Ba2LaTaO6 (barium lanthanum tantalum oxide) (R-3), scandium replacing barium, 1 of 8 replaced; DFT-HSE06; lattice constant a: 6.117 angstrom; c-axis length: 14.65 angstrom; average of the 3 shortest interatomic distances from the doping site: 2.155 angstrom; ΔV/V (per-atom volumes): -1.700 %